With r2SCAN+rVV10, we obtain for the band of the antisymmetric N-H stretch of hydrogen-bonded NH2 bonded to Si (one mode per cell) at the reacting site after the step N-H* + Ru(EtCp)(dmpd) → N-Ru(EtCp)* + Hdmpd (dmpd = 2,4-dimethylpentadienyl) on (0001)-oriented β-Si3N4 with 6.0 NH2 and 6.0 NH surface species per nm² (1.5 nm² surface cell) (remark: the product may have lower forms) a mean bond distance of the stretching bonds of 1.012 Å, a Cartesian force constant of the bonded pair projected onto the bond axis of 41.3 eV/Å² and a hydrogen-bonding distance r(H···N) of 2.14 Å.